Ag2HgSiSe3Te [Cm, No. 8], (010)-oriented surface, slab thickness = 12.5 Å by r²SCAN+SOC → computed direct band gap 1.071 eV
α-quartz GeO2 [P3121, No. 152] by HSE06 → ΔH_f -1.74 eV atom⁻¹ [experiment: formation enthalpy = -131.7 kcal/mol (quartz type)]
Cs2CdS2 [Ibam, No. 72], zinc substitutional on cadmium (Zn_Cd), 1/6 substitution by r²SCAN+D4 (remark: doubtful: it includes the strain energy of another functional's geometry) → substitutional energy -0.24 eV
FeCo3Ge [Cmcm], (110) surface, 7.6 Å film by PBEsol → mean density of states in a window of roughly ±0.2 eV centred on E_F 1.006 states/eV per atom, spin polarization near the Fermi level -51.58 %, largest atomic spin magnetic moment 2.877 μB
Ti3FeAl3Si2 [P31m, No. 157], gallium substitutional on silicon (Ga_Si), 1/6 substitution by PET-OMat-S (machine-learned potential) → substitutional energy 0.37 eV
HfGaAl [P4/nmm, No. 129], (100)-oriented surface, slab thickness = 3.8 Å by PBEsol → work function φ 4.23 eV
ThIrSi3 [I4mm, No. 107], (100)-oriented surface, slab thickness = 6.4 Å by r²SCAN → surface formation energy 1.41 J/m^2
W2SSeTe2 [P3m1, No. 156] by TASK → computed max. energy gap near E_F 0.647 eV, computed HOMO-LUMO gap 0.647 eV
ordered TiIn0.8Al0.2 [P4/mmm, No. 123], (101)-oriented surface, slab thickness = 11.6 Å by MS1 → work function φ 3.58 eV
NbAs2 [C2/m, No. 12], (100)-oriented surface, slab thickness = 8.1 Å by LDA → work function φ 4.89 eV
NaAuPbTe2 [P-1, No. 2] by r²SCAN → a-axis length 4.986 Å, b-axis length 7.941 Å, lattice parameter c 8.337 Å
CrIr [P4/mmm, No. 123] by WC → mean density of states in a window of roughly ±0.2 eV centred on E_F 0.932 states/eV per atom, mean Fermi velocity ⟨v_F⟩ 4.254 10⁵ m/s
Sc4ZrN4 [I4/m, No. 87], bismuth substitutional on scandium (Bi_Sc), 1/16 substitution by r²SCAN → substitutional energy 6.76 eV
stannite Cu2HgSiTe4 [I-42m], Pb substituting for Hg, 1 in 4 by HSE06 (remark: doubtful) → total spin magnetic moment of the cell 0.241 μB, largest atomic spin magnetic moment 0.033 μB
GaAlSe3 [Cmc21, No. 36], isolated sheet, thickness of 3 layers by HISS+SOC → computed direct band gap 3.154 eV
CuAuSn [F-43m, No. 216], neutral gold-on-copper antisite (Au_Cu), 24-site supercell, all Δμ = 0 relative to the elemental phases by r²SCAN → defect formation energy 0.02 eV
YCoGe2 [Cmcm, No. 63], (100)-oriented surface, slab thickness = 4.1 Å by HSE06 (remark: doubtful: it includes the strain energy of another functional's geometry) → surface formation energy 1.31 J/m^2
AgCu7 [Cmmm, No. 65], neutral vacancy on the silver sublattice (V_Ag), cell size N_atoms = 32 by LDA → mean density of states in a window of roughly ±0.4 eV centred on E_F 0.298 states/eV per atom
Sn4Ge2STe5 [P3m1, No. 156] by r²SCAN → computed max. energy gap near E_F 0.357 eV, computed HOMO-LUMO gap 0.357 eV
LaSbP2 [Cm, No. 8], (010)-oriented surface, slab thickness = 11.9 Å by r²SCAN → mean nearest-neighbour distance 2.626 Å, slab thickness between the outermost nuclei 10.47 Å
ordered Hf0.5Ti0.5Se2 [P2/m, No. 10], vanadium substitutional on titanium, 1/4 substitution by r²SCAN+D3(BJ) → a-axis length 6.084 Å, b-axis length 3.643 Å, lattice parameter c 6.303 Å, avg. dopant–NN distance (6 neighbors) 2.570 Å, volume change per atom -1.102 %
HgZn2S2Te [P3m1, No. 156], arsenic substitutional on sulfur (As_S) (next to 1 Hg and 3 Zn), 1/8 substitution by HSE06 → computed max. energy gap near E_F 0.949 eV, computed HOMO-LUMO gap 0.000 eV
Mg4Pd2GaAl [P-6m2, No. 187], (11-20)-oriented surface, slab thickness = 6.6 Å by BEEF-vdW → mean density of states in a window of roughly ±0.2 eV centred on E_F 0.433 states/eV per atom
MgHgZn2Se2S2 [Cm, No. 8] by r²SCANh+SOC → mixing enthalpy with respect to Cm MgHgZn2Se4 and Cm MgHgZn2S4 -0.402 meV/atom